PBE0 gives N on O's site next to Y on Hf's site in monoclinic HfO2 (space group P21/c) (remark: the host may rearrange around N_O–Y_Hf(+2)) a (2+/3+) level relative to the valence band maximum of 1.90 eV.
HSE06 predicts that an ordered Ga₀.₈₇₅Al₀.₁₂₅As(100) slab (space group #216) (outermost layer half a layer of Ga, subsurface 4 As, from the bulk band edges) has an electron affinity χ of 3.56 eV.